Calculated properties

r²SCAN+rVV10 run on ferroelectric orthorhombic (Pca2_1) Hf0.5Zr0.5O2(001) sandwiched between short-circuited Si-terminated CoSi2(001) electrodes, 8 cation planes thick, ordered alloy, fluorite-type CoSi2 strained to fit the film, abrupt single-domain model, polarization counted from cubic fluorite, with 1/2 O removed and 1/2 N added for each outermost cation at its top interface, polarized away from the top interface, at the interface that the polarization points toward (remark: not checked against measurements; the electrode is strained by up to 5.1%) finished: areal density of contacts from the film's Hf to the electrode's Si = 15.1 per nm², shortest length of contacts from the film's Hf to the electrode's Si = 2.82 Å, mean length of contacts from the film's Hf to the electrode's Si = 2.96 Å